First-principles data

We ran DFT (r2SCAN) on IrCoMn2 (I-4m2, tetragonal) and found that its manganese 3d density of states at the Fermi energy per eV per manganese atom is 0.39, its cobalt 3d density of states at the Fermi energy per eV per cobalt atom is 0.77 and its iridium 5d density of states at the Fermi energy per eV per iridium atom is 0.55.
We ran DFT (r2SCAN) on Rh2Mg2Y (P4/mbm, tetragonal) and found that its yttrium 4d density of states at the Fermi energy per eV per yttrium atom is 0.46 and its rhodium 4d density of states at the Fermi energy per eV per rhodium atom is 0.21.
When Ir6Ni5Co (Immm, orthorhombic) is calculated with DFT (r2SCAN), the cobalt 3d density of states at the Fermi energy per eV per cobalt atom is 0.63, the nickel 3d density of states at the Fermi energy per eV per nickel atom is 0.59 and the iridium 5d density of states at the Fermi energy per eV per iridium atom is 0.91.
We ran DFT (r2SCAN) on GaZn2Au4Mg (R-3m, rhombohedral) and found that its gold 5d density of states at the Fermi energy per eV per gold atom is 0.058, its zinc 3d density of states at the Fermi energy per eV per zinc atom is 0.005, its gallium 4s density of states at the Fermi energy per eV per gallium atom is 0.15 and its gallium 4p density of states at the Fermi energy per eV per gallium atom is 0.27.